Computed values

RPBE//r2SCAN+rVV10 run on α-cristobalite SiO2(101) with 4.9 single silanols per nm², reaction O-Mn(EtCp)* + N2H4 → O-Mn(NHNH2)* + EtCpH (co-reactant's ligand exchange; following O-H* + Mn(EtCp)2 → O-Mn(EtCp)* + EtCpH; the grafted Mn is bonded to one O and one OH of the surface), 1.63 nm² cell (remark: not checked against measurements) finished: pre-reaction adsorption energy, negative when bound = -0.38 eV, reaction energy from separated reactants to separated products = 0.27 eV, energy of reaction from isolated reactants to adsorbed products, before any product desorbs = 0.25 eV, energy cost of desorbing the gaseous product from the surface = 0.02 eV
RPBE//rev-vdW-DF2 run on dissociation of adsorbed SiCl₃OH into adsorbed SiCl₃ and OH on the Si-terminated (112) surface of tetragonal WSi₂ carrying 12.9 O atoms per nm², slab cell with a surface area of 1.24 nm² (remark: the surface itself rearranges; it may split as it lands; may include a further rebuilding of the surface; only an estimate, as no saddle converged) finished: E_TS − E_IS, with the adsorbed reactant as initial state = 1.82 eV